DFT results

Ta₃AlSi₅ (space group C2, #5)
functional: DFT-r2SCAN
mass density: 8.91 g/cc
energy relative to the most stable decomposition products: 10 meV per atom
energy of cohesion: 6.09 eV atom⁻¹
density of states at the Fermi energy: 0.19 per eV per atom